Computed values

compound, symmetry, case, functional, remark, result, measured
Cu7Co, P21/m, -, DFT-r2SCAN, doubtful, cell volume per atom 11.4 Å3/atom, -
Cu2SiTe3(010), Fdd2, 12.5 Å thick film, DFT-r2SCAN, doubtful: it includes the strain energy of another functional's geometry, surface energy per unit area 0.42 J m⁻², -
γ-Nb4N3, I4/mmm, "Ta_Nb defect (5-fold site), 1 of 20 replaced", DFT-PBEsol, -, substitutional energy 0.09 eV, -
Ga3NiSc3Ge2(10-10), P-62m, 5.7 Å thick film, DFT-HSE06, doubtful, work function φ 3.85 eV, -
cadmium telluride(010), Pbca, 18.4 Å thick film, rVV10, -, CBM depth below vacuum 4.33 eV, CdTe (F-43m): electron affinity 4.28 eV (p-type)
NbGaF6, -, "(001) film, about 13 Å thick (on the ordered crystal's own axes)", WC, -, CBM depth below vacuum 4.38 eV, -
ScY2Mg, P4/mmm, -, DFT-PBEsol, without LO-TO splitting, maximum zone-center phonon frequency (no LO-TO splitting) 218 cm^-1, -
Bi2Sb4SeTe8, C2/m, "freestanding sheet, 2 monolayers", SG4, -, CBM depth below vacuum 4.40 eV, -